According to r2SCAN, MoCo2IrSi5 in Cm has a crystal density of 7.219 g/cc, an average nearest-neighbor distance of 2.346 angstrom, a lattice parameter a of 13.03 angstrom, a lattice constant b of 3.785 angstrom, a c-axis lattice parameter of 5.591 angstrom and an angle between the a and c axes of the conventional cell of 114.2 degrees.